Simulation summary

scheelite-type yttrium orthovanadate (space group I41/a, #88), vanadium-site nickel (Ni_V), x_Ni = 25%; AM05+U; net spin moment of the cell 5 μB; largest spin moment on one atom 2.089 μB
AgF2H (space group R-3m, #166), neutral silver monovacancy (VAg), cell size N_atoms = 32; LDA; net spin moment of the cell 1 μB; largest spin moment on one atom 0.201 μB
In3Sc4YN8 (space group Cm, #8), nitrogen-site carbon (CN) (site 7 of 8), site fraction 1/16; PBEsol (remark: doubtful); net spin moment of the cell 0.298 μB; largest spin moment on one atom 0.097 μB
TlOsO3 (space group R-3, #148), neutral thallium-on-osmium antisite defect (TlOs), cell size N_atoms = 40; LDA (remark: doubtful); net spin moment of the cell 0.009 μB; largest spin moment on one atom 0.002 μB
zinc telluride (ZnTe) (space group F-43m, #216), zinc-site chromium (CrZn), site fraction 1/16; r2SCAN; net spin moment of the cell 4 μB; largest spin moment on one atom 3.846 μB
Al4In2P5Sb (space group Cm, #8), neutral aluminum monovacancy (VAl) (site 2 of 4), cell size N_atoms = 36; PBEsol (remark: doubtful: the moment doesn't fit the electron count, so bands are partly filled on this k-mesh); net spin moment of the cell 0.776 μB; largest spin moment on one atom 0.177 μB
B-vanadium pentoxide, vanadium-site hafnium (Hf_V), x_Hf = 25%; TASK; net spin moment of the cell 1 μB; largest spin moment on one atom 0.478 μB
MnHfF6 (space group R-3), Ta substituting for Hf, 1 in 4; MS-B86bl; net spin moment of the cell 21 μB; largest spin moment on one atom 4.648 μB